DFT results

## H-covered 3C-SiC(001) 2×1 surface, reaction CH4(g) + H* → CH3* + H2(g) (exchange with a surface group; the two bonds swap partners) at a surface Si atom, 1.52 nm² slab cell
r2SCAN+rVV10 results
C-Si bond length of the newly formed bond in the product: 1.88 Å